rev-vdW-DF2//r²SCAN+rVV10 gives MoCl5 adsorbed on a full inhibitor layer of 1,3-dimethylimidazol-2-ylidene (bound by IMe → C5H7N2* + ½ H2; 3.4 per nm²) on bare W(110) (1.48 nm² cell) (remark: not checked against measurements) an E_ads of the molecule (negative = bound) of -2.54 eV.

LAK on r²SCAN geometries gives an O atom (bonded to 3 Ga; 3.28 Å from the defect) at interstitial H (charge -1; as H on metal; nearest metals Ga at 1.6 Å, In at 2.5 Å, Ga at 3.0 Å, Ga at 3.2 Å and Ga at 3.5 Å) in a-In-Ga-O (cation ratio In:Ga = 1:5) (remark: such values missed their lab check; a learned potential made the glass; usually not the lowest form at this charge) a ¹⁷O quadrupolar coupling constant C_Q of 4.51 MHz.

PBE0-D3(BJ)//ωB97X-D3(BJ) gives gaseous TiEt⁺ (triplet, rearranged, cation of: ethyltitanium) (remark: the singlet is spin-contaminated, so the true gap is probably about twice this) an electronic energy of the singlet state with respect to the triplet state of 0.44 eV.

transition-state theory on ωB97M-V//r²SCAN+rVV10 gives the reaction H2O(g) → OH* + H* (dissociative adsorption; OH goes to the Si atom and H to the C atom) at two bonded surface atoms (bare Si and bare C) on otherwise H-saturated 4H-SiC(11-20) (1.07 nm² surface cell) (remark: r2SCAN+rVV10 missed its lab check on barriers) a log10 of the number of barrier crossings per second per free site from the gas at 1 Torr, 1600 °C of 4.7, a log10(k/s⁻¹) from the adsorbed state at 1100 °C of 12.4, a log10(k/s⁻¹) from the adsorbed state at 1350 °C of 12.5 and a log10(k/s⁻¹) from the adsorbed state at 1600 °C of 12.5.

HSE gives a nickel substitutional on hafnium in monoclinic HfO2 (μ_tot(q = +2) = 2 μB, μ_tot(q = +1) = 1 μB) (remark: the same atoms are lower as another defect; such values missed their lab check) a ħΩ (charge +2, +2/+1 configuration coordinate) of 27 meV, a lattice relaxation energy in charge state +1, starting from the relaxed structure of charge state +2 of 0.99 eV, a S (q = +1, from the q = +2 geometry) of 27 and a ħΩ (charge +1, +2/+1 configuration coordinate) of 30 meV.

HSE06 on r²SCAN geometries predicts that an O atom (bonded to 2 In, 1 Ga and 1 Zn; 3.46 Å from the defect) at an O vacancy (charge +2; the missing O was bonded to 1 In, 1 Ga and 1 Zn; nearest metals Ga at 2.1 Å, Zn at 2.1 Å, In at 2.3 Å, In at 3.7 Å and In at 3.8 Å) in amorphous In-Ga-Zn-O (In:Ga:Zn = 2:1:1) (remark: such values missed their lab check; a learned potential made the glass) has a ¹⁷O quadrupolar coupling constant C_Q of 1.79 MHz.

CCSD(T)//ωB97X-D3(BJ) gives the reaction Al(NCO)2(g) + e⁻ → Al(NCO)⁻(g) + NCO(g) (remark: not checked against measurements) a thermodynamic energy threshold E_thr at 0 K of 2.94 eV.

r²SCAN with semicore states gives an O atom (bonded to 2 In, 1 Ga and 1 Zn at 1.88 to 2.31 Å) in amorphous In-Ga-Zn-O (In:Ga:Zn = 5:1:6) (quenched, defect-free, sample ID 4) (remark: such values missed their lab check; a learned potential made the glass) a ¹⁷O quadrupolar coupling constant C_Q of -2.43 MHz.

PBEsol ΔSCF on r²SCAN+rVV10 geometries gives a C atom (in C9H24N3Zr; bonded to 3 H and N; C-N 1.45 Å) of reacted Zr(NEtMe)4 (split into C9H24N3Zr (on O and Si) and C3H8N (on Si)) on dried amorphous SiO2, with strained, exposed Si and 1.4 free OH per nm² (coverage 0.69 per nm²) (remark: its lab check passed, but had no case like this; one small patch, and a learned potential made the glass; the surface is metastable, as it has a lower form; other products may be lower) a C 1s BE (vs. E_vac of the adsorbate-free surface, one-point calibration to experiment) of 290.07 eV.

r²SCAN gives an extra Co atom in amorphous HfO2 (charge 0, mean over cells' lowest sites) (remark: a learned potential made the glass) a Bader charge on the Co atom of 0.41 e and a total magnetization of 1 μ_B.

RPBE predicts that Mn segregant at the Ta-terminated Rh(111)/WC-type TaN(0001) coincidence interface (solute coverage 1 atom per 1.00 nm², 16:13 coincidence cell, 13.9° rotation, TaN strained 1.5% and 1.5%) (remark: the same calculation in r2SCAN missed its lab check; an idealized interface, with no sites tried inside the TaN; the conductor would break within itself first) has a solute-induced change in the work of separation per solute atom in the Rice-Wang model, solute on the Rh side after fracture (negative = embrittling) of -0.09 eV.

DLPNO-CCSD(T)/CBS//B3LYP-D4 plus ωB97M-V/SMD solvation gives the cleavage of the Si–O bond by aqueous OH⁻ in the Si(OH)2F-OSi(OH)3 cluster model of SiO2 (3 additional explicit water molecules, 1 M etchant, associative mechanism) (remark: this method missed its lab check) a Δ‡G at 25 °C (greatest increase from the reactants or any preceding local minimum) of 44.3 kJ/mol and a log10 of the pseudo-first-order Eyring rate constant per bond in s⁻¹ at 25 °C and 1 mol/L etchant of 5.0.

r²SCAN+rVV10 predicts that the etch step (*Si)(*SiH)2Si(OH) + H2O(g) + H2O(g) → (*Si)(*SiH)Si(OH)2 + *SiH2 + H2O(g) (H2O breaking the Si-Si chain bond, with a second H2O as the proton's relay) on Si(110) surface with each topmost Si atom bonded to one H atom (1.25 nm² surface cell) (remark: this method missed its lab check on barriers; a lower path may exist) has a ΔE‡ relative to the adsorbed reactants of 2.31 eV, an E(TS) − E(separated reactants) of 1.44 eV and an E(TS) − E(adsorbed products) of 1.56 eV.

HSE06 on r²SCAN geometries gives an O atom (bonded to 1 In and 2 Ga at 1.86 to 2.17 Å) in a-In-Ga-O (cation ratio In:Ga = 1:1) (quenched, defect-free, sample ID 4) (remark: such values missed their lab check; a learned potential made the glass) a ¹⁷O quadrupolar coupling constant C_Q of 4.22 MHz.

scalar-relativistic r²SCAN predicts that an isolated neutral Ar–Tc atom pair (interaction energy as a fraction of the bare internuclear repulsion, lowest state identified) (remark: not checked against measurements) has a screening function at r = 0.6 Å of 0.0436, a screening function at r = 0.7 Å of 0.0311 and a screening function at r = 0.8 Å of 0.0220.

r²SCAN+rVV10 predicts that a single Co adatom on Ta(110) with Sn in a quarter of its top layer (remark: functionals disagree on its spin; the added element's arrangement is assumed) has a shortest interatomic distance to Ta at the top of the lowest hopping barrier of 2.38 Å, a vertical distance above the clean surface's outermost atom at the saddle of the minimum-barrier hop of 1.59 Å, a Bader charge at the saddle point of the lowest-barrier hop of -0.20 e and an unsigned Hirshfeld spin moment of the adatom in the transition state for the easiest hop of 2.04 μ_B.

HSE predicts that an arsenic substitutional on oxygen in monoclinic ZrO2 (charge 0, spin 1/2, on the O site with 3 Zr at a mean 2.09 Å, about C1 symmetry, nucleus: O with 3 Zr at 2.08 to 2.23 Å, 2.6 Å from the atom with the most spin) (remark: this charge is never the stable one) has a principal component of A(¹⁷O) with the smallest absolute value of -10.5 MHz, an intermediate-magnitude principal value of the ¹⁷O hyperfine tensor of -10.7 MHz, a ¹⁷O HFC principal value Aii (greatest in magnitude) of -30.9 MHz and a core-polarisation term of the isotropic ¹⁷O HFCC of 5.46 MHz.

r²SCAN+rVV10 gives the removal of one surface atom as AlO(g) on initially unpassivated aluminum (111) surface with oxygen adsorbed to an areal density of 7.3 atoms/nm² (0.83 nm² surface cell) (remark: not checked against measurements; an upper bound) a minimum removal energy over the sites sampled, any ligands coming from the surface of 6.90 eV.

r²SCAN+rVV10 gives the ligand transfer O* + Hacac → O-H* + acac*, which hands acac to a top Al atom (originally bonded to 3 O) on amorphous Al2O3 with an unpassivated surface (1.11 nm² surface cell) (remark: not checked against measurements; one patch of a glass that a learned potential made) an adsorption energy of the reactant in the initial state, negative when bound of -1.84 eV, a ΔE from the separated reactants to the product of -2.78 eV and a reaction energy (from the separated reactants to the product, in the surface's lowest form found) of -3.17 eV.

B2GP-PLYP-D3(BJ)//ωB97X-D3(BJ) predicts that the gas-phase ion-pair formation e⁻ + AlMe(NEt2) → AlMe⁺ + NEt2⁻ + e⁻ (remark: not checked against measurements) has a thermodynamic energy threshold E_thr at 0 K of 9.40 eV.

RPBE + transition-state theory with r²SCAN vibrations predicts that a lutetium vacancy defect in LuSi (Cmcm, no. 63) (remark: the same calculation in r2SCAN missed its lab check on diffusion in compounds) has a log10 of the defect diffusion coefficient along the a axis in cm²/s at 300 °C of -20.0.

B2GP-PLYP-D3(BJ)//ωB97X-D3(BJ) gives the Mg(SiH3) + Cl⁻ channel of DEA to gaseous Mg(SiH3)Cl (remark: not checked against measurements) a thermodynamic energy threshold E_thr at 0 K of 1.27 eV.

DFT-LDA gives sodium- and scandium-codoped wurtzite ZnO, with 4.17% and 4.17% of cation sites occupied, respectively (fully relaxed Zn44Na2Sc2O48 supercell, one special quasi-random structure) (remark: not checked against measurements) a piezoelectric coupling coefficient kt^2 of 9.5 %.

r²SCAN+rVV10 gives the reaction Si-O + NH3 → Si-NH2 + H-O of one molecule with one Si-O bond in Si4O5N2 (amorphous) (site selected as typical, Si–O distance 1.61 Å, first shell of 3 O and 1 N for the attacked Si and 2 Si for the leaving O, Si–O–Si = 149°) (remark: this method missed its lab check on reaction energies; a learned potential made the glass; other bonds change too) an energy change on reaction, starting from the free gas and the gas-free glass (negative when favoured) of 1.63 eV.